Simulation summary

1. LaScAl2 (No. 123): PET-OMat-S (machine-learned potential) elastic modulus C44 61.34 GPa, VRH Poisson's ratio 0.282
2. Ba2CaRuS6 (No. 87): SevenNet-l3i5 (machine-learned potential) elastic modulus C44 15.09 GPa, VRH Poisson's ratio 0.352, polycrystalline longitudinal sound velocity 4.263 km s⁻¹, aggregate shear-wave velocity VS 2.034 km s⁻¹, Debye temperature from elastic constants 235.1 K